Simulation summary

MgSc₃Zn (space group Cmcm, #63) / PBEsol / near-Fermi-level density of states (DOS, window half-width ≈ 0.2 eV) 1.121 states/eV per atom / VRH shear modulus G 36.78 GPa / polycrystalline Young's modulus (Hill) 92.23 GPa / Poisson's ratio (Voigt–Reuss–Hill average) 0.254 / polycrystalline longitudinal elastic wave velocity vl 5.578 km/s / transverse sound velocity vt of the polycrystalline aggregate 3.204 km/s
TiPtAu, thin film exposing the (001) face, around 8 Å in thickness, indices relative to the ordered structure's axes, outermost Au exchanged for Cu / PBEsol / near-Fermi-level density of states (DOS, window half-width ≈ 0.2 eV) 1.030 states/eV per atom
ZrTaSi (space group I4/mmm, #139) / PBEsol / near-Fermi-level density of states (DOS, window half-width ≈ 0.2 eV) 0.498 states/eV per atom / VRH shear modulus G 66.22 GPa / polycrystalline Young's modulus (Hill) 175.3 GPa / C11 212.9 GPa / C12 190.8 GPa / C13 85.47 GPa
LaPtPdIn (space group P-6m2), (11-20) surface, 9.2 Å film / HSE06 / near-Fermi-level density of states (DOS, window half-width ≈ 0.2 eV) 0.523 states/eV per atom
Sc2AsS (space group R-3m), (11-20) surface, 3.7 Å film / r²SCAN+D3(BJ)-ATM / near-Fermi-level density of states (DOS, window half-width ≈ 0.2 eV) 0.646 states/eV per atom
MoCr (space group Cmmm, #65), (010) face, 12.8 Å thick film / LDA / near-Fermi-level density of states (DOS, window half-width ≈ 0.2 eV) 0.835 states/eV per atom
HfTe4 (space group P4/mcc), (110) surface, 13.8 Å film / WC / near-Fermi-level density of states (DOS, window half-width ≈ 0.2 eV) 0.253 states/eV per atom
NbAu₄, thin film exposing the (0001) face, roughly 12 Å in thickness, a {111} face of the cubic parent, outermost gold substituted with mercury / WC / near-Fermi-level density of states (DOS, window half-width ≈ 0.2 eV) 0.615 states/eV per atom